{"compound": "MnSrSbO6", "space_group": "P312, trigonal", "method": "r²SCAN+U", "net spin moment [Bohr magnetons per atom]": 0.2}
{"compound": "Ga2TeSeS", "space_group": "Cc, monoclinic", "method": "r²SCAN+rVV10", "volume per atom [Å^3/atom]": 26}
{"compound": "CsHgTaCl6", "space_group": "P312", "method": "r²SCAN+rVV10", "Bader partial charge averaged over Cs sites [e]": 0.91, "Bader partial charge averaged over Hg sites [e]": 0.10, "Bader partial charge averaged over Ta sites [e]": 2.59, "Bader partial charge averaged over Cl sites [e]": -0.60}
{"compound": "LaPt2Zn4", "space_group": "P42/mnm", "method": "DFT (r2SCAN)", "G [GPa]": 27.2, "elastic modulus (E) [GPa]": 75.6, "lateral contraction ratio ν": 0.39, "density ρ [g/cm3]": 10.7, "bulk modulus [GPa]": 112, "universal anisotropy index A^U": 0.32}
{"compound": "Cs2PSe5", "space_group": "P-1, triclinic", "method": "r²SCAN+rVV10", "stiffness matrix element C45 [GPa]": -0.2, "stiffness matrix element C46 [GPa]": -1.1, "stiffness matrix element C56 [GPa]": -1.1}
{"compound": "Y3CrAl3Si2 (yttrium chromium aluminum silicide)", "space_group": "P-62m, hexagonal", "method": "DFT (r2SCAN)", "ΔEf [eV per atom]": -0.6}
{"compound": "Eu2O2Br", "space_group": "C2/m, monoclinic", "method": "DFT (r2SCAN)", "stiffness matrix element C46 [GPa]": 5.5}
{"compound": "CrFeSi (chromium iron silicide)", "space_group": "Cmmm, orthorhombic", "method": "DFT (r2SCAN)", "Cr–Cr nearest-neighbor distance [Å]": 2.39, "minimum Fe–Si interatomic distance [Å]": 2.39}
{"compound": "Cs3TmY2Te6 (cesium thulium yttrium telluride)", "space_group": "C2/m, monoclinic", "method": "r²SCAN+rVV10", "electron effective mass along [010] [m0]": 0.41, "conduction-band effective mass along a [m0]": 0.42, "effective mass of electrons along the ab-plane normal [m0]": 0.60}
{"compound": "intermetallic Ru2NbAl", "space_group": "P4/mmm, tetragonal", "method": "DFT (r2SCAN)", "density of states at the Fermi level [per eV per atom]": 0.27}
{"compound": "YTe2 (yttrium telluride)", "space_group": "C2/m, monoclinic", "method": "r²SCAN+rVV10", "solar absorptance of an opaque sample [%]": 64, "light transmittance τv of a 10 nm layer [%]": 39, "width of the energy range where the principal components of Re ε differ in sign [eV]": 0.00, "mean imaginary part of the interband dielectric function from 800 to 2500 nm": 5.4}
{"compound": "Cr4Sc2Si3C3", "space_group": "C2/c, monoclinic", "method": "DFT (r2SCAN)", "Bader partial charge averaged over Sc sites [e]": 1.61, "Bader partial charge averaged over Cr sites [e]": 0.98, "Bader partial charge averaged over Si sites [e]": -0.77, "Bader partial charge averaged over C sites [e]": -1.62}